First-principles data

| Crystal | Space group | Case | Functional | Valence-band deformation potential [eV] |
|---|---|---|---|---|
| tetragonal Cu3HgZn2GaSiTe8 | P-4 | temperature: 600, bands: hse06, carriers: holes, doping: 19 | strained cells' levels (r2SCAN, without spin-orbit coupling) | 2.1 |
| orthorhombic Cs4NbInP4 | P21212 | temperature: 900, bands: hse06, carriers: holes, doping: 19 | strained cells' levels (r2SCAN, without spin-orbit coupling) | 1.4 |
| Ga2Te3 | Cc | - | strained cells' levels (r2SCAN, without spin-orbit coupling) | 2.5 |
| Ge4Te3S | R-3m | temperature: 600, bands: hse06, carriers: holes, doping: 19 | strained cells' levels (r2SCAN, without spin-orbit coupling) | 2.9 |
| CuGaSi2As4 | I-42m | temperature: 600, bands: hse06, carriers: holes, doping: 19 | strained cells' levels (r2SCAN, without spin-orbit coupling) | 1.9 |
| Sc3InTe6 | R3 | temperature: 900, bands: hse06, carriers: holes, doping: 19 | strained cells' levels (r2SCAN, without spin-orbit coupling) | 2.5 |
| cubic ZrPtSi | F-43m | temperature: 300, bands: hse06, carriers: holes, doping: 19 | strained cells' levels (r2SCAN, without spin-orbit coupling) | 2.5 |
| SrGe2As2 | P42mc | temperature: 300, bands: hse06, carriers: holes, doping: 19 | strained cells' levels (r2SCAN, without spin-orbit coupling) | 0.6 |
| half-Heusler ZrCoBi | - | temperature: 900, bands: hse06, carriers: holes, doping: 19 | strained cells' levels (r2SCAN, without spin-orbit coupling) | 1.4 |
| ZrSn2Se4 | Pbam | - | strained cells' levels (r2SCAN, without spin-orbit coupling) | 1.7 |
| SnGeTe2 | R3m | temperature: 300, bands: hse06, carriers: holes, doping: 19 | strained cells' levels (r2SCAN, without spin-orbit coupling) | 3.4 |
| triclinic GaGe2SbTe6 | P1 | - | strained cells' levels (r2SCAN, without spin-orbit coupling) | 2.3 |
| Se8S | P2/c | temperature: 600, bands: hse06, carriers: holes, doping: 19 | strained cells' levels (r2SCAN, without spin-orbit coupling) | 1.0 |
| monoclinic RaBa2SrCe3ThAs8 | C2/m | temperature: 600, bands: hse06, carriers: holes, doping: 19 | strained cells' levels (r2SCAN, without spin-orbit coupling) | 1.7 |
| NbP2S8 | P-4n2 | - | strained cells' levels (r2SCAN, without spin-orbit coupling) | 0.5 |
| cubic ordered InAs0.25P0.75 | P-43m | - | strained cells' levels (r2SCAN, without spin-orbit coupling) | 1.9 |
| Ag2ZnGeTe4 | Pc | temperature: 900, bands: hse06, carriers: holes, doping: 19 | strained cells' levels (r2SCAN, without spin-orbit coupling) | 2.9 |
| HgP2 | Pna21 | temperature: 600, bands: hse06, carriers: holes, doping: 19 | strained cells' levels (r2SCAN, without spin-orbit coupling) | 2.2 |
| monoclinic ordered GeAs1.5P0.5 | Cm | temperature: 900, bands: hse06, carriers: holes, doping: 19 | strained cells' levels (r2SCAN, without spin-orbit coupling) | 1.0 |
| GaSi2AsTe6 | R3 | temperature: 600, bands: hse06, carriers: holes, doping: 19 | strained cells' levels (r2SCAN, without spin-orbit coupling) | 1.6 |
| monoclinic TlRh5S8 | C2/m | temperature: 600, bands: hse06, carriers: holes, doping: 19 | strained cells' levels (r2SCAN, without spin-orbit coupling) | 1.5 |
| orthorhombic Ba3Bi2 | Pnma | temperature: 300, bands: hse06, carriers: holes, doping: 19 | strained cells' levels (r2SCAN, without spin-orbit coupling) | 2.5 |
| Au6Sn7Si3P12 | C2 | - | strained cells' levels (r2SCAN, without spin-orbit coupling) | 4.0 |
| tetragonal KBiTi2O6 | I4mm | temperature: 300, bands: hse06, carriers: holes, doping: 19 | strained cells' levels (r2SCAN, without spin-orbit coupling) | 1.0 |